Simulation summary

## TeOF2 in Pca2_1, orthorhombic
r2SCAN+rVV10 results
energy above the convex hull: 69 meV per atom
cohesive energy of the solid: 3.58 eV atom⁻¹
ρ_calc: 4.78 g/cm^3
energy of formation including the spin-orbit interaction: -1.782 eV atom⁻¹

## SnAs in I4mm
r2SCAN+rVV10 results
volume-normalized absorption cross section of a small nanosphere in water (400–700 nm): 7.2 μm²/μm³
volume-normalized absorption cross section of a small nanosphere in water (700–1350 nm): 4.1 μm²/μm³

## Sc6NiS4 in Cmcm, orthorhombic
DFT-r2SCAN results
imaginary part of the interband dielectric function at 0.5 eV: 68
imaginary part of the interband dielectric function at 0.75 eV: 36
imaginary part of the interband dielectric function at 1 eV: 32
imaginary part of the interband dielectric function at 1.25 eV: 27
imaginary part of the interband dielectric function at 1.5 eV: 17
imaginary part of the interband dielectric function at 2 eV: 9.1

## PaSrBr6 in C2/c, monoclinic
r2SCAN+rVV10 results
mean net atomic charge of Sr from Bader analysis: 1.59 e
mean net atomic charge of Pa from Bader analysis: 2.32 e
mean net atomic charge of Br from Bader analysis: -0.65 e

## Zr5InPb3 in P63/mcm
DFT-r2SCAN results
G: 61.0 GPa
Young's modulus E: 153 GPa
Poisson's ratio σ: 0.25
ρ_calc: 9.59 g/cm^3
bulk modulus B: 104 GPa
universal anisotropy index A^U: 0.06

## Ga9Ru3La2 in Cmcm, orthorhombic
DFT-r2SCAN results
ρλ figure of merit along the worst transport axis: 39.0 ×10⁻¹⁶ Ω m²

## AcCd5 in P6/mmm
DFT-r2SCAN results
number of electrons in occupied 6d states per Ac atom: 3.1
centroid of the occupied Ac 6d PDOS (EF = 0): -1.97 eV
number of electrons in occupied 5f states per Ac atom: 0.5
centroid of the occupied Ac 5f PDOS (EF = 0): -2.46 eV
number of electrons in occupied 4d states per Cd atom: 10
centroid of the occupied Cd 4d PDOS (EF = 0): -9.36 eV

## KNiRhS3 in P21/m
DFT-r2SCAN results
enthalpy of formation: -0.8 eV atom⁻¹

## RbBiIn2Br6 in R3
r2SCAN+rVV10 results
electron effective mass mn* (density of states): 1.7 mₑ
conduction band effective density of states Nc at room temperature: 5.7e+19 per cm³
energy offset of the second conduction band from the first: 0.59 eV
effective mass of holes: 4.3 mₑ
mh* (DOS): 7.6 mₑ
effective density of states for holes at room temperature: 5.3e+20 per cm³

## TlAgMgSe2 in Cmme
r2SCAN + spin-orbit coupling results
valence-band spin splitting: 0.00 meV
spin-splitting coefficient αVB: 0.00 eV Å
spin-orbit-induced spin splitting in the conduction band: 0.00 meV
CB spin-splitting coefficient α: 0.00 eV Å

## Ag4CuLa5 in P4/mmm, tetragonal
DFT-r2SCAN results
number of electrons in occupied 4d states per Ag atom: 9.7
centroid of the occupied Ag 4d PDOS (EF = 0): -5.06 eV

## ZnIr5Mo4 in P4/mmm, tetragonal
DFT-r2SCAN results
Mo 4d PDOS at EF (states/eV/Mo atom): 0.56
Ir 5d PDOS at EF (states/eV/Ir atom): 0.37
Zn 3d PDOS at EF (states/eV/Zn atom): 0.016

## Rh2WTi3 in P4/mmm, tetragonal
DFT-r2SCAN results
reflectance dip wavelength: 430 nm
reflectivity at the dip: 46 %

## RhCr2V3 in P4/mmm, tetragonal
DFT-r2SCAN results
nearest-neighbour V–Cr distance: 2.52 angstrom
nearest-neighbour V–Rh distance: 2.62 angstrom

## PdRb2I2Cl2 in Pmm2, orthorhombic
r2SCAN+rVV10 results
average Bader volume per Rb atom: 28.0 Å³
average Bader volume per Pd atom: 24.3 Å³
average Bader volume per I atom: 47.6 Å³
average Bader volume per Cl atom: 32.7 Å³

## Zn2FeMn in I4/mmm, tetragonal
DFT-r2SCAN results
number of electrons in occupied 3d states per Mn atom: 5.8
centroid of the occupied Mn 3d PDOS (EF = 0): -2.59 eV
number of electrons in occupied 3d states per Fe atom: 6.9
centroid of the occupied Fe 3d PDOS (EF = 0): -2.42 eV
number of electrons in occupied 3d states per Zn atom: 10
centroid of the occupied Zn 3d PDOS (EF = 0): -7.53 eV